crystal & space group & case & theory & remark & result \\
\hline
NbTaCN & #123 & +2.4% biaxial strain in the (100) plane & DFT-PBEsol & - & mean density of states in a window of roughly ±0.2 eV centred on E$_{F}$ 0.395 states/eV per atom; mean Fermi velocity ⟨v$_{F}$⟩ 8.416 10⁵ m/s; total energy per atom referenced to zero strain 23.12 meV/atom; mean in-plane normal stress in the tension-positive convention 14.23 GPa \\
GeAs2-type silicon diphosphide & - & +3% shear strain between [010] and [001] & PBE+D3(BJ) & - & orientationally averaged effective hole mass (harmonic average) 0.396 m_e; total energy per atom referenced to zero strain 0.983 meV/atom; stress in shear 0.533 GPa \\
InLaSb & #109 & at 2 GPa & LDA+SOC & - & calculated VBM–CBM gap 0.00 eV \\
Zr4SSe7 & - & sheet, +3% biaxial strain in its plane & DFT-PBE & - & total energy per atom referenced to zero strain 17.18 meV/atom; mean in-plane 2D stress (positive = tensile) 2.080 N/m \\
CoCrTe$_{2}$ & #164 & - & SevenNet-l3i5 (machine-learned potential) & - & Hill shear modulus 31.11 GPa; Young's modulus E in the Hill approximation 82.99 GPa; elastic constant C$_{11}$ 118.6 GPa; elastic constant C$_{12}$ 59.87 GPa; elastic constant C$_{13}$ 64.20 GPa; elastic constant C$_{33}$ 137.0 GPa \\
Sn$_{2}$GeGa & #8 & - & PBE+D3 & - & formation energy per atom 0.07 eV per atom \\
Mg$_{2}$PbSeTe$_{2}$ & #44 & +2% uniaxial strain along [010] & SevenNet-l3i5 (machine-learned potential) & - & total energy per atom referenced to zero strain 1.007 meV/atom; uniaxial stress (tension positive) 0.434 GPa \\
MgZnO2 & P3m1 & P3m1 order with 17% unlike pairs & r2SCAN0 & doubtful: it includes the strain energy of another functional's geometry & energy relative to the P3m1 ordering with 33% unlike pairs 2.060 meV/atom \\
Mo$_{4}$S$_{3}$Se$_{4}$Te & #6 & - & PET-OMAD-S+D3(BJ) (machine-learned potential) & - & formation energy per atom -0.78 eV per atom \\
AlGaAs$_{2}$ & #156 & - & PET-OMAD-S (machine-learned potential) & - & volume per atom 22.8 A^3/atom \\
Fe$_{2}$Ca$_{3}$SrO$_{6}$ & #8 & - & PBE+U & - & a-axis length 13.11 Å; lattice constant b 3.871 Å; cell parameter along the c axis 6.821 Å; conventional unit cell angle β 104.3 degrees \\
ZnMg$_{2}$O$_{3}$ & #139 & -0.8% biaxial strain in the (001) plane & optB88-vdW & - & electron effective mass 0.29 m_e \\